Calculated properties

- monoclinic intermetallic CuAl (space group C2/m, no. 12), Cl substituting for Cu in an off-center position, the 4i Cu site whose nearest neighbor is Al at 2.38 Å, cell with β = 125°: DFT (PBEsol) (remark: not checked against measurements; a host atom left its site as it relaxed) formation energy relative to the most stable Cl site in the extreme Cu-rich limit, where a native defect has zero formation energy 0.17 eV, formation energy relative to the most stable Cl site in the extreme Al-rich limit, where a native defect has zero formation energy 0.00 eV, formation energy above that of the most favorable Cl site, for chemical potentials at the middle of their allowed range 0.00 eV
- second intermediate species formed as HBr splits the gallium–phosphorus bond of Ga(OH)2(H2O)-PH2 (a cluster mimicking GaP) in aqueous solution, 3 further explicit waters, etchant at 1 mol/L, its parts already together, a path on which the metal first binds the new group; at this point: with the bond whole and a new group other than water on the metal: ωB97M-V/SMD//B3LYP-D4 Wiberg bond order between the central Ga and the leaving P 0.46, IAO-derived charge of the gallium center 1.01 e, leaving-phosphorus IAO charge 0.24 e, Ga-Br WBO (newly formed bond) 0.82